Formula & Space group & Case & Theory & Remark & Result \\
\hline
CaFe₂HfO₆ & #155 & under 3 GPa pressure & SevenNet-0 (machine-learned potential) & - & volume 11 Å³/atom \\
RbNaPb₂Cl₆ & #123 & under 1.5 GPa pressure & MACE-MPA-0 (machine-learned potential) & - & volume 34 Å³/atom \\
La2ZnTiO6 & Fm-3m & - & vdW-DF-C09 & doubtful & hole mass (harmonic mean over directions) 0.761 m_e \\
AgCu₅AlSn & #160 & - & r²SCAN & - & density of states within about 0.2 eV of the Fermi level 0.239 states/eV per atom \\
ordered Zr₀.₅Ti₀.₅ & #164 & - & PBEsol & - & lattice constant a 3.035 Å; lattice constant c 9.783 Å; density 5.920 g/cm³; mean distance to the nearest neighbour 2.905 Å \\
Hf3Zr2Se10 & P-3m1 & -0.5% biaxial strain in the (0001) plane & MACE-MPA-0+D3(BJ) (machine-learned potential) & - & lowest optical phonon at the zone centre (negative if imaginary) 13.19 cm⁻¹ \\
Sb₂STe₂ & - & isolated sheet & PBE0@PBE & doubtful & ionization potential 6.2 eV \\
MgZnGe₂O₆ & #146 & uniaxial [112̄0] strain of -0.8% & PBEsol & - & volume 10 Å³/atom \\